{"compound": "oxygen vacancy containing two hydrogen atoms, low-density amorphous InGaZnO₄, 5.24 g/cc", "method": "HSE06 (relaxed in HSE06)", "remark": "a learned potential made the glass; not checked against measurements", "σ of the lowest single-hop Em over sites (H transfer from metal to metal, charge 0) [eV]": 0.36, "site-to-site standard deviation of the lowest single-hop barrier from two metal-bound H atoms to one metal-bound H and a hydroxyl group in charge state 0 [eV]": 0.35, "between-site standard deviation of the lowest one-step barrier height ΔE‡ for converting a pair of M–H species to H₂ (net charge 0) [eV]": 0.30}